DFT results

A surface Si atom (bonded to 3 O, and to N of the adsorbate; 1.4 Å below the adsorbate-free surface's top heavy atom) beside reacted ZrCp(NMe2)3 (split into C9H17N2Zr (on O) and C2H6N (on Si)) on dried amorphous SiO2, with strained, exposed Si and 1.4 free OH per nm² (coverage 0.69 per nm²) was studied in HSE06 ΔSCF on r2SCAN+rVV10 geometries (remark: its lab check passed, but had no case like this; one small patch, and a learned potential made the glass; the surface is metastable, as it has a lower form; other products may be lower), where its Si 2p3/2 binding energy (referenced to the vacuum level of the adsorbate-free surface, calibrated to one measured line) equals 108.18 eV and its Si 2p3/2 relative binding energy (substrate line set to zero) equals -0.67 eV.
A surface Si atom (bonded to O and 2 Si, and to O of the adsorbate; 1.5 Å below the adsorbate-free surface's top heavy atom) beside reacted N2O (split into N2 (with no bond to the surface) and O (on Si)) on (2×1)-reconstructed Si(100) surface with one Si–OH and one Si–H per dimer, all Si–OH on the same side of the row (coverage 0.85 per nm²) was studied in HSE06 ΔSCF on r2SCAN+rVV10 geometries (remark: other products may be lower), where its Si 2p3/2 binding energy (referenced to the vacuum level of the adsorbate-free surface, calibrated to one measured line) equals 105.36 eV and its Si 2p3/2 relative binding energy (substrate line set to zero) equals 1.67 eV.